Simulation summary

PET-OMat-S (machine-learned potential) gives intermetallic MgIn2Sn in Cmmm (remark: doubtful: the cell and its end members may not have kept one structure) a formation energy referenced to the Cmmm phases of In3Sn and Mg3Sn of -22.15 meV atom⁻¹.